DFT results

Tin-site gallium (site 2 of 2) in trigonal Ge2Se10Sn3 in P-3m1, trigonal (substitution level 1/9) was studied in HSE06 hybrid DFT (remark: doubtful: it includes the strain energy of another functional's geometry), where its energy of substitution equals 0.82 eV.

Molybdenum-site niobium in tetragonal La2MoO5 in I4/m, tetragonal (substitution level 1/4) was studied in DFT (PBEsol) (remark: doubtful: the cell isn't fully relaxed), where its energy of substitution equals -1.64 eV.